First-principles data

Task: estimate the r2SCAN on HSE06 geometries result for a technetium-on-titanium substitution (Tc_Ti) in rutile (TiO2) (charge -1, spin 1, about D2h symmetry, nucleus: Ti with 6 O at 1.86 to 2.05 Å, 2.84 Å from the atom with the most spin, mean of 2 alike) (remark: not checked against measurements).
Answer: quadrupole coupling eQVzz/h of ⁴⁷Ti 17.2 MHz